r2SCAN+rVV10 gives monoclinic P21/c Hf₀.₅Zr₀.₅O₂ with 12.5% cation-site Gd doping and 3.12% of O sites vacant for charge compensation (in-plane cell vectors of the polar phase's (001) plane scaled by 0% biaxial strain, own orientation of lowest energy, one special quasi-random Hf₁₄Zr₁₄Gd₄O₆₂ cell) a Gd effective coordination number of 6.7, an average length of bonds to Gd of 2.309 Å, a Hf effective coordination number of 6.5, an average length of bonds to Hf of 2.117 Å, a Zr effective coordination number of 6.5 and an average length of bonds to Zr of 2.135 Å.